Calculated properties

Formula & Space group & System & Functional & Remark & Result \\
\hline
YAu2In & P63/mmc & (11-20) surface, 9.4 Å film & SOGGA & - & average DOS within approximately ±0.2 eV of the Fermi level 0.649 states/eV per atom \\
tetragonal MgNb$_2$Rh$_3$(110) slab & #123 & thickness t = 8.3 Å & GGA-PBEsol & - & average DOS within approximately ±0.2 eV of the Fermi level 0.826 states/eV per atom \\
tetragonal Sc$_5$Ru$_4$Pt(101) slab & #123 & thickness t = 12.5 Å & HSEsol & - & average DOS within approximately ±0.2 eV of the Fermi level 0.458 states/eV per atom \\
Sc4InSnC2 & P-6m2 & (11-20) surface, 6.6 Å film & r²SCAN & doubtful & average DOS within approximately ±0.2 eV of the Fermi level 0.287 states/eV per atom \\
Ti2PdZn & I4/mmm & (100) surface, 3.8 Å film & r²SCAN & doubtful: the average over energy may be far from the value at the Fermi level itself, and can even change the other way & average DOS within approximately ±0.2 eV of the Fermi level 1.063 states/eV per atom \\
V2MoB4 & Immm & (100) surface, 7.5 Å film & r²SCAN & - & average DOS within approximately ±0.2 eV of the Fermi level 0.462 states/eV per atom \\
Au4GaSnSb2 & I4/mmm & (100) surface, 11.2 Å film & HISS & - & average DOS within approximately ±0.2 eV of the Fermi level 0.352 states/eV per atom \\
B2 ErZn(110) slab & - & thickness t = 5.0 Å & GGA-PBEsol & - & average DOS within approximately ±0.2 eV of the Fermi level 3.767 states/eV per atom; spin polarization near E$_F$ -76.11 %; maximum local spin moment 2.363 μ_B \\
trigonal CoPtNi$_2$Si$_5$(11-20) slab & #156 & thickness t = 5.6 Å & r2SCAN+rVV10 & - & average DOS within approximately ±0.2 eV of the Fermi level 0.390 states/eV per atom \\
tetragonal BaMnP(100) slab & #129 & thickness t = 3.8 Å & r²SCAN & - & average DOS within approximately ±0.2 eV of the Fermi level 0.705 states/eV per atom; maximum local spin moment 2.988 μ_B \\
tetragonal Zr$_2$TiNb$_2$N$_5$ & #107 & - & GGA-PBEsol & doubtful & average DOS within approximately ±0.2 eV of the Fermi level 0.418 states/eV per atom \\
tetragonal Zr$_3$Pd$_2$In(110) slab & #123 & thickness t = 8.9 Å & mTASK & - & average DOS within approximately ±0.2 eV of the Fermi level 0.911 states/eV per atom \\